DFT results

Sc₃Zn₂Ga (110) surface in P4/mmm, no. 123, 7.0 Å thin film
functional: vdW-DF3-opt1
work function: 4.1 eV

Hf₃NbMn₈ in P3m1, no. 156, substitutional Mo impurity at the Hf site (next to 1 Hf, 12 Mn and 3 Nb), site fraction 1/9
functional: DFT (PBEsol)
lattice constant a: 4.798 Å
lattice constant c: 7.928 Å
mean distance from the doped site to its 16 nearest neighbours: 2.817 Å
change in volume per atom: -1.168 %

LaYSc₂Zn₂In₂ in P-4m2, no. 115
functional: HISS
calculated band gap: 0.0 eV

SrCu₂O₂ in I4₁/amd, no. 141, substitutional Ti impurity at the Sr site, site fraction 1/6
functional: DD-r2SCANH
calculated gap between filled and empty levels: 1.048 eV

half-Heusler ZrNiGe in F-43m, (110) surface, 8.2 Å film
functional: rVV10
remark: doubtful
work function: 4.0 eV

Ag₄Sn (110) surface in I4/m, no. 87, 9.2 Å thin film
functional: MS-PBEl
density of states within about 0.2 eV of the Fermi level: 0.292 states/eV per atom

KTiS₂ (11-20) surface in R3m, no. 160, 3.5 Å thin film
functional: r2SCAN+D3(BJ)
remark: doubtful: the cell's symmetry or starting geometry may have kept it from a lower structure
surface energy: 0.4 J/m²

BaCu2Sb2 in P4/nmm, neutral Sb vacancy (4-fold site), 30-atom cell
functional: DFT (PBEsol)
density of states within about 0.4 eV of the Fermi level: 0.317 states/eV per atom

Nb₅Al₃, thin (101)-oriented layer, roughly 11 Å in thickness, outermost Nb sites occupied by Ta
functional: DFT (PBEsol)
work function: 4.4 eV

InGa₃As₄ in Pm, no. 6, substitutional Al impurity at the Ga site (site 1 of 3), site fraction 1/12
functional: DFT (r2SCAN)
lattice constant a: 6.714 Å
lattice constant b: 4.066 Å
lattice constant c: 7.070 Å
mean distance from the doped site to its 4 nearest neighbours: 2.472 Å
change in volume per atom: 0.012 %

Mo₂Se₃Te in P2/m, no. 10, ultrathin sheet, layer count 2
functional: r2SCAN+D3(BJ)
cleavage energy: 0.5 J/m²

Ni₇As₂Te (100) surface in I4/mmm, no. 139, 7.6 Å thin film
functional: BEEF-vdW
remark: doubtful: it includes the strain energy of another functional's geometry
surface energy: 0.8 J/m²